Calculated properties

Calculations on a free-standing (101) film of 8 cation layers cut from polar orthorhombic (Pca21) ZrO2 (polar axis c, with 1 × (O replaced by NH) on each face per 37 Å² cell) with r2SCAN+rVV10 (remark: not checked against measurements; it may have no barrier to the lower form; only metastable) yield a mean bond length in cation layer 1 (counted from the polarization's positive face) of 2.081 Å, a mean bond length in cation layer 2 (counted from the polarization's positive face) of 2.148 Å, a mean bond length in cation layer 3 (counted from the polarization's positive face) of 2.141 Å, a mean bond length in cation layer 4 (counted from the polarization's positive face) of 2.135 Å, a mean bond length in cation layer 5 (counted from the polarization's positive face) of 2.134 Å and a mean bond length in cation layer 6 (counted from the polarization's positive face) of 2.139 Å.